a-InGaZnO4 (low density, 5.53 g/cc), Zn atom (bonded to 5 O; to 3 O without the defect; 2.60 Å from the defect) at interstitial H (charge +1; as a hydroxyl; nearest metals Ga at 2.3 Å, Zn at 2.6 Å, Zn at 2.9 Å, Zn at 3.6 Å and Zn at 3.6 Å)
functional: HSE06 on r²SCAN geometries
remark: such values missed their lab check; a learned potential made the glass; includes a lasting rearrangement of the glass
⁶⁷Zn quadrupolar coupling constant C_Q: 30.3 MHz

non-crystalline In–Ga–Zn oxide with [In]:[Ga]:[Zn] = 5:1:3, Zn atom (bonded to 4 O; 3.71 Å from the defect) at an O vacancy holding one H (charge +1; as H on metal; the missing O was bonded to 3 In and 1 Zn; nearest metals Zn at 1.8 Å, In at 2.2 Å, In at 2.3 Å, In at 2.5 Å and In at 3.6 Å)
functional: r2SCAN meta-GGA
remark: such values missed their lab check; a learned potential made the glass
⁶⁷Zn quadrupolar coupling constant C_Q: 18.2 MHz
ηQ: 0.47

non-crystalline In–Ga–Zn oxide with [In]:[Ga]:[Zn] = 1:3:6, Zn atom (bonded to 4 O at 1.95 to 2.07 Å), quenched, defect-free, sample ID 3
functional: LAK on r²SCAN geometries
remark: such values missed their lab check; a learned potential made the glass
⁶⁷Zn quadrupolar coupling constant C_Q: 28.5 MHz

amorphous In-Ga-Zn oxide (In:Ga:Zn = 3:1:2), Zn atom (bonded to 5 O; to 6 O without the defect; 2.54 Å from the defect) at an O vacancy (charge +2; the missing O was bonded to 1 In and 3 Zn; nearest metals Zn at 2.2 Å, In at 2.3 Å, Zn at 2.5 Å, Zn at 2.5 Å and Zn at 3.4 Å)
functional: LAK on r²SCAN geometries
remark: such values missed their lab check; a learned potential made the glass
⁶⁷Zn quadrupolar coupling constant C_Q: 28.1 MHz

amorphous indium zinc oxide with an atomic In:Zn ratio of 1:3, Zn atom (bonded to 4 O; 3.15 Å from the defect) at an O vacancy (charge 0; the missing O was bonded to 1 In and 3 Zn; nearest metals Zn at 1.7 Å, Zn at 1.9 Å, In at 2.2 Å, Zn at 2.4 Å and Zn at 3.1 Å)
functional: HSE06 on r²SCAN geometries
remark: such values missed their lab check; a learned potential made the glass; it may ionize in a larger cell
⁶⁷Zn quadrupolar coupling constant C_Q: 20.1 MHz

amorphous indium zinc oxide with an atomic In:Zn ratio of 1:1, Zn atom (bonded to 4 O; 3.47 Å from the defect) at interstitial H (charge -1; as a hydroxyl; nearest metals Zn at 2.4 Å, Zn at 2.6 Å, Zn at 2.7 Å, Zn at 2.7 Å and Zn at 2.9 Å)
functional: HSE06 on r²SCAN geometries
remark: such values missed their lab check; a learned potential made the glass; it may ionize in a larger cell; metals trap two of the electrons, and in HSE06 such forms are almost never as stable as charge +1; includes a lasting rearrangement of the glass
⁶⁷Zn quadrupolar coupling constant C_Q: -32.9 MHz

non-crystalline In–Ga–Zn oxide with [In]:[Ga]:[Zn] = 2:1:1, Zn atom (bonded to 4 O; 2.82 Å from the defect) at an O vacancy (charge +2; the missing O was bonded to 3 In; nearest metals In at 2.2 Å, In at 2.5 Å, Ga at 2.7 Å, Zn at 2.7 Å and Zn at 2.8 Å)
functional: LAK on r²SCAN geometries
remark: such values missed their lab check; a learned potential made the glass; includes a lasting rearrangement of the glass
⁶⁷Zn quadrupolar coupling constant C_Q: 25.7 MHz

amorphous In-Ga-Zn oxide (In:Ga:Zn = 4:1:1), Zn atom (bonded to 4 O at 1.90 to 2.39 Å), defect-free, quenched sample 1
functional: HSE06 on r²SCAN geometries
remark: such values missed their lab check; a learned potential made the glass
⁶⁷Zn quadrupolar coupling constant C_Q: 33.5 MHz

non-crystalline In–Ga–Zn oxide with [In]:[Ga]:[Zn] = 1:1:2, Zn atom (bonded to 5 O at 1.99 to 2.24 Å), quenched, defect-free, sample ID 6
functional: LAK on r²SCAN geometries
remark: such values missed their lab check; a learned potential made the glass
⁶⁷Zn quadrupolar coupling constant C_Q: -19.2 MHz

amorphous gallium zinc oxide with an atomic Ga:Zn ratio of 1:1, Zn atom (bonded to 3 O; to 4 O without the defect; 2.75 Å from the defect) at an O vacancy (charge 0; the missing O was bonded to 2 Ga and 2 Zn; nearest metals Ga at 1.4 Å, Ga at 1.6 Å, Zn at 2.3 Å, Zn at 2.8 Å and Zn at 2.9 Å)
functional: HSE06 on r²SCAN geometries
remark: such values missed their lab check; a learned potential made the glass
⁶⁷Zn quadrupolar coupling constant C_Q: 48.1 MHz

amorphous indium zinc oxide with an atomic In:Zn ratio of 1:5, Zn atom (bonded to 4 O at 1.91 to 2.01 Å) (the lower in coupling of 2 such), quenched, defect-free, sample ID 2
functional: LAK on r²SCAN geometries
remark: such values missed their lab check; a learned potential made the glass
⁶⁷Zn quadrupolar coupling constant C_Q: -20.1 MHz

non-crystalline In–Ga–Zn oxide with [In]:[Ga]:[Zn] = 1:3:2, Zn atom (neighbours O at 1.96, 1.98 and 2.06 Å; H at 1.67 Å; nearest metal In at 2.92 Å; 1.67 Å from the defect) at interstitial H (charge -1; as H on metal; nearest metals Zn at 1.7 Å, In at 1.8 Å, Ga at 2.8 Å, In at 3.2 Å and Zn at 3.2 Å)
functional: LAK on r²SCAN geometries
remark: such values missed their lab check; a learned potential made the glass; the structure isn't a minimum in HSE06; usually not the lowest form at this charge
⁶⁷Zn quadrupolar coupling constant C_Q: 20.2 MHz
ηQ: 0.31

non-crystalline In–Ga–Zn oxide with [In]:[Ga]:[Zn] = 2:1:2, Zn atom (bonded to 5 O at 1.91 to 2.35 Å), quenched, defect-free, sample ID 2
functional: LAK on r²SCAN geometries
remark: such values missed their lab check; a learned potential made the glass
⁶⁷Zn quadrupolar coupling constant C_Q: 16.6 MHz

amorphous gallium zinc oxide with an atomic Ga:Zn ratio of 5:1, Zn atom (bonded to 4 O; to 5 O without the defect; 3.02 Å from the defect) at interstitial H (charge +1; as a hydroxyl; nearest metals Ga at 2.5 Å, Ga at 2.5 Å, Zn at 2.5 Å, Zn at 2.5 Å and Ga at 2.6 Å)
functional: LAK on r²SCAN geometries
remark: such values missed their lab check; a learned potential made the glass; includes a lasting rearrangement of the glass
⁶⁷Zn quadrupolar coupling constant C_Q: 15.7 MHz

non-crystalline In–Ga–Zn oxide with [In]:[Ga]:[Zn] = 1:1:4, Zn atom (bonded to 4 O and 2 H; to 4 O without the defect; 1.79 Å from the defect) at an O vacancy holding two H (charge 0; as two H on metals; the missing O was bonded to 2 Ga and 1 Zn; nearest metals Zn at 1.9 Å, Ga at 1.9 Å, Ga at 2.1 Å, Ga at 3.0 Å and Ga at 3.1 Å)
functional: LAK on r²SCAN geometries
remark: such values missed their lab check; a learned potential made the glass; includes a lasting rearrangement of the glass
⁶⁷Zn quadrupolar coupling constant C_Q: 11.2 MHz

amorphous In-Ga-Zn oxide (In:Ga:Zn = 5:1:6), Zn atom (bonded to 4 O; 3.59 Å from the defect) at an O vacancy holding one H (charge +1; as H on metal; the missing O was bonded to 1 In, 1 Ga and 1 Zn; nearest metals Ga at 1.8 Å, In at 2.0 Å, Zn at 2.8 Å, In at 3.4 Å and Zn at 3.7 Å)
functional: LAK on r²SCAN geometries
remark: such values missed their lab check; a learned potential made the glass; the sign means little, as η is near 1
⁶⁷Zn quadrupolar coupling constant C_Q: 18.6 MHz